Formula	Space group	System	Method	Result
L1₁-ordered PtCu	-	biaxially strained by +0.8% in the (101̄0) plane	EAM (force field)	E_strained − E_unstrained 1.096 meV/atom; avg. in-plane stress (+ = tension) 1.709 GPa
In₄Ga₂Se₅S	P3m1, No. 156	uniaxial strain ∥ [11̄00]: -2.4%	PET-MAD-S 1.6+D3(BJ) (machine-learned potential)	E_strained − E_unstrained 3.334 meV/atom; uniaxial tensile stress (negative in compression) -1.656 GPa